When the aqueous cleavage of the Zr-N bond of Zr(OH)3-NHZr(OH)3 (a cluster model of the oxidised surface of a nitride of Zr) by H2O2 (keeping its O-O bond) (3 further explicit waters, etchant at 1 mol/L, a path on which the metal first binds the new group) is calculated with ωB97M-V/C-PCM//B3LYP-D4 (remark: this method missed its lab check; the metal has fewer neighbors than in many solids, so may react far more easily than its film; the metal may hold too few waters; ωB97M-V's barriers on metals are below measured ones; forms with a further bridge, which can be much lower, were left out), the base-10 logarithm of the per-bond Eyring rate in s⁻¹ at 25 °C and an etchant concentration of 1 mol L⁻¹ is 1.0.

We ran ωB97M-V/C-PCM//B3LYP-D4 on the aqueous cleavage of the Si-O bond of SiF3-OTi(OH)3 (a cluster model of a silicate of Ti) by water (3 further explicit waters, in pure water, associative path) (remark: this method missed its lab check; the change with temperature is unreliable; the vibrations don't confirm a saddle; the metal has fewer neighbors than in many solids, so may react far more easily than its film; the metal may hold too few waters; forms with a further bridge, which can be much lower, were left out) and found that its log10 k (Eyring, per bond, k in s⁻¹, 80 °C, pure water) is 4.8 and its log10 k (Eyring, per bond, k in s⁻¹, 160 °C, pure water) is 4.4.

When aq. HOCl oxidation of SiH2(GeH3)-GeH3 (Si-Ge bond, SiGe cluster model) (3 additional explicit water molecules, 1 M etchant, single-step oxidation) is calculated with ωB97M-V/C-PCM//B3LYP-D4 (remark: this method missed its lab check; the change with temperature is unreliable; only the oxidant's O transfer was searched, and its Cl transfer may be much faster; ωB97M-V's barriers for Ge and SiGe are far above those from measured etch rates), the base-10 logarithm of the per-bond Eyring rate in s⁻¹ at 80 °C and an etchant concentration of 1 mol L⁻¹ is -6.5.

We ran ωB97M-V/C-PCM//B3LYP-D4 on Si-Br bond cleavage in Si(SiH3)3-Br (cluster model of halogen-etched Si) by aqueous HF2⁻ (2 additional explicit water molecules, 1 M etchant, associative mechanism) (remark: this method missed its lab check; the change with temperature is unreliable; rough, as its top isn't a saddle) and found that its base-10 logarithm of the per-bond Eyring rate in s⁻¹ at 80 °C and an etchant concentration of 1 mol L⁻¹ is 6.5.